Calculated properties

Q: What does r2SCAN+rVV10 give for Na substituting for Nb in fergusonite YNbO4 (C2/c) (1 in 4) (remark: doubtful: it includes the strain energy of another functional's geometry)?
A: The ΔE_sub is 12.5 eV.

Q: What does PBEsol give for the orthorhombic YRu2CP(100) surface (Cmcm) (thickness t = 3.7 Å)?
A: The calculated Eg is 0.0 eV.

Q: What does r2SCAN+D3(BJ) give for Sb substituting for Se (site 5 of 6) in TaW3S2Se6 (Pm) (1 in 12)?
A: The mean density of states in a window of roughly ±0.4 eV centred on EF is 0.434 states/eV per atom.

Q: What does MS0 give for a neutral Ba interstitial in Ba2Au4AlGe3 (P-4m2) (30-atom cell)?
A: The mean density of states in a window of roughly ±0.4 eV centred on EF is 0.418 states/eV per atom.

Task: estimate the SG4 result for trigonal MgLaCu2Ga2 (P-3m1) (remark: doubtful: it includes the strain energy of another functional's geometry).
Answer: formation energy per atom -0.4 eV per atom

Task: estimate the PET-OMat-S (machine-learned potential) result for orthorhombic Gd2Co2Pb5Si (Amm2).
Answer: formation energy per atom -0.1 eV per atom

Task: estimate the PET-OMat-S (machine-learned potential) result for a selenium dopant on a chlorine site (Se_{Cl}) in monoclinic Ba4As2ClI (P2/m) (site fraction 1/4).
Answer: ΔE_sub 1.2 eV

Q: What does TPSS give for monoclinic InSc3O6 (Cm)?
A: The calculated widest gap in the density of states around EF is 3.673 eV and the calculated ε(lowest unoccupied) − ε(highest occupied) is 3.673 eV.